First-principles data

formula  space group  functional  remark  enthalpy of formation [eV per atom]
InAsSnS  R3m  AM05  doubtful: it includes the strain energy of another functional's geometry  -0.18
Pb5SiC2  R3m  r2SCAN+rVV10  -  0.91